{"compound": "lone Cu adatom on the Ir-alloyed Ru(0001) surface, with Ir in 25% of top-layer sites", "method": "transition-state theory on r2SCAN+rVV10", "remark": "not checked against measurements; the added element's arrangement is assumed", "rate per path of hopping in the easiest direction (25 °C) [s⁻¹]": 3.4e+09, "rate per path of hopping in the easiest direction (100 °C) [s⁻¹]": 1.2e+10, "rate per path of hopping in the easiest direction (250 °C) [s⁻¹]": 5.3e+10}
{"compound": "single adsorbed Cu atom on Cu(100) surface-alloyed with Sn to 25% of the top layer", "method": "transition-state theory on r2SCAN+rVV10", "remark": "not checked against measurements; the adatom is partly embedded, or the surface buckles under it; the added element's arrangement is assumed", "rate per path of hopping in the easiest direction (25 °C) [s⁻¹]": 2000, "rate per path of hopping in the easiest direction (100 °C) [s⁻¹]": 160000, "rate per path of hopping in the easiest direction (250 °C) [s⁻¹]": 2.4e+07, "rate per path of hopping in the easiest direction (400 °C) [s⁻¹]": 3.9e+08}
{"compound": "lone Mo adatom on the Zn-alloyed Ta(110) surface, with Zn in 25% of top-layer sites", "method": "transition-state theory on RPBE with r2SCAN+rVV10's prefactor", "remark": "not checked against measurements; the added element's arrangement is assumed", "rate per path of hopping in the easiest direction (25 °C) [s⁻¹]": 3.6e-08, "rate per path of hopping in the easiest direction (100 °C) [s⁻¹]": 0.00043, "rate per path of hopping in the easiest direction (250 °C) [s⁻¹]": 19, "rate per path of hopping in the easiest direction (400 °C) [s⁻¹]": 7100}
{"compound": "a single Cu adatom on one layer of pseudomorphic Pt on Ir(111)", "method": "transition-state theory on PBEsol with r2SCAN+rVV10's prefactor", "remark": "not checked against measurements; the added element's arrangement is assumed", "rate per path of hopping in the easiest direction (25 °C) [s⁻¹]": 3.3e+09, "rate per path of hopping in the easiest direction (100 °C) [s⁻¹]": 1.2e+10, "rate per path of hopping in the easiest direction (250 °C) [s⁻¹]": 5.6e+10}
{"compound": "lone Cu adatom on the Pd-alloyed W(110) surface, with Pd in 25% of top-layer sites", "method": "transition-state theory on RPBE with r2SCAN+rVV10's prefactor", "remark": "not checked against measurements; the added element's arrangement is assumed", "rate per path of hopping in the easiest direction (25 °C) [s⁻¹]": 61000, "rate per path of hopping in the easiest direction (100 °C) [s⁻¹]": 1.9e+06, "rate per path of hopping in the easiest direction (250 °C) [s⁻¹]": 1e+08, "rate per path of hopping in the easiest direction (400 °C) [s⁻¹]": 8.9e+08}
{"compound": "single Co atom adsorbed on the H-passivated Si(100)-2×1 surface with one H per dimer atom", "method": "transition-state theory on rev-vdW-DF2 with r2SCAN+rVV10's prefactor", "remark": "the same calculation in r2SCAN+rVV10 missed its lab check on barriers; it lies within the top layers, so is no ordinary adatom", "rate per path of hopping in the easiest direction (25 °C) [s⁻¹]": 2e-10, "rate per path of hopping in the easiest direction (100 °C) [s⁻¹]": 8e-06, "rate per path of hopping in the easiest direction (250 °C) [s⁻¹]": 1.4, "rate per path of hopping in the easiest direction (400 °C) [s⁻¹]": 1100}
{"compound": "isolated Ru_ad on Rh(111) (biaxial tension, ε = 3%)", "method": "transition-state theory on PBEsol", "remark": "not checked against measurements; functionals disagree on its spin", "rate per path of hopping in the easiest direction (25 °C) [s⁻¹]": 16000, "rate per path of hopping in the easiest direction (100 °C) [s⁻¹]": 790000, "rate per path of hopping in the easiest direction (250 °C) [s⁻¹]": 6.9e+07, "rate per path of hopping in the easiest direction (400 °C) [s⁻¹]": 8.2e+08}
{"compound": "lone Mo adatom on the W-alloyed Co(0001) surface, with W in 25% of top-layer sites", "method": "transition-state theory on RPBE", "remark": "not checked against measurements; the added element's arrangement is assumed", "rate per path of hopping in the easiest direction (25 °C) [s⁻¹]": 1600, "rate per path of hopping in the easiest direction (100 °C) [s⁻¹]": 120000, "rate per path of hopping in the easiest direction (250 °C) [s⁻¹]": 1.6e+07, "rate per path of hopping in the easiest direction (400 °C) [s⁻¹]": 2.5e+08}
{"compound": "a single Ru adatom on Mo(110) under 1.5% of biaxial compression", "method": "transition-state theory on RPBE with r2SCAN+rVV10's prefactor", "remark": "not checked against measurements", "rate per path of hopping in the easiest direction (25 °C) [s⁻¹]": 3.2, "rate per path of hopping in the easiest direction (100 °C) [s⁻¹]": 750, "rate per path of hopping in the easiest direction (250 °C) [s⁻¹]": 390000, "rate per path of hopping in the easiest direction (400 °C) [s⁻¹]": 1.2e+07}
{"compound": "single Rh adatom on uncoated GaN(10-10)", "method": "transition-state theory on r2SCAN+rVV10", "remark": "this method missed its lab check on barriers; the search for paths was incomplete", "rate per path of hopping in the easiest direction (25 °C) [s⁻¹]": 1.9e+09, "rate per path of hopping in the easiest direction (100 °C) [s⁻¹]": 7.7e+09, "rate per path of hopping in the easiest direction (250 °C) [s⁻¹]": 3.7e+10, "rate per path of hopping in the easiest direction (400 °C) [s⁻¹]": 8.7e+10}
{"compound": "Ru/Pd(111) (single adatom)", "method": "transition-state theory on r2SCAN+rVV10 with PBEsol's prefactor", "remark": "this method missed its lab check on barriers; the slab's magnetism may be an artefact; only a scale, as the barrier is under 3 kT", "rate per path of hopping in the easiest direction (250 °C) [s⁻¹]": 2e+11, "rate per path of hopping in the easiest direction (400 °C) [s⁻¹]": 3.5e+11}
{"compound": "single W adatom on uncoated TiN(100)", "method": "transition-state theory on r2SCAN+rVV10", "remark": "this method missed its lab check on barriers; the program warned about an electronic state", "rate per path of hopping in the easiest direction (25 °C) [s⁻¹]": 140, "rate per path of hopping in the easiest direction (100 °C) [s⁻¹]": 14000, "rate per path of hopping in the easiest direction (250 °C) [s⁻¹]": 2.6e+06, "rate per path of hopping in the easiest direction (400 °C) [s⁻¹]": 4.8e+07}
{"compound": "Mo/Pt(100) (single adatom)", "method": "transition-state theory on r2SCAN+rVV10", "remark": "this method missed its lab check on barriers; the adatom is metastable, as it's lower once it enters or rearranges the surface", "rate per path of hopping in the easiest direction (25 °C) [s⁻¹]": 2.5e-18, "rate per path of hopping in the easiest direction (100 °C) [s⁻¹]": 3.1e-12, "rate per path of hopping in the easiest direction (250 °C) [s⁻¹]": 2.7e-05, "rate per path of hopping in the easiest direction (400 °C) [s⁻¹]": 0.19}
{"compound": "F/Ag(111) (single adatom)", "method": "transition-state theory on r2SCAN+rVV10", "remark": "this method missed its lab check on barriers; only a scale, as the barrier is under 3 kT", "rate per path of hopping in the easiest direction (250 °C) [s⁻¹]": 1.9e+11, "rate per path of hopping in the easiest direction (400 °C) [s⁻¹]": 3.7e+11}